Calculated properties

amorphous InGaZnO4 (a-InGaZnO4), Zn atom (bonded to 5 O at 1.94 to 2.29 Å), defect-free, quenched sample 5 / HSE06 on r2SCAN geometries (remark: such values missed their lab check; a learned potential made the glass) / C_Q (e²qQ/h) of ⁶⁷Zn: 22.8 MHz